Q: What does PET-MAD (a learned potential) give for a Σ3(111) GB in pure Mo?
A: The interfacial energy of the grain boundary is 1.80 J/m² and the grain boundary expansion is 0.205 Å.

Q: What does LDA (Quantum ESPRESSO, on a learned potential's structure) give for the second structural variant of the Σ17(410) grain boundary in copper?
A: The interfacial energy of the grain boundary is 1.39 J/m².

Q: What does PET-MAD (a learned potential) give for the (0001) twist grain boundary (Σ7) of pure Ru?
A: The interfacial energy of the grain boundary is 1.09 J/m² and the grain boundary expansion is 0.130 Å.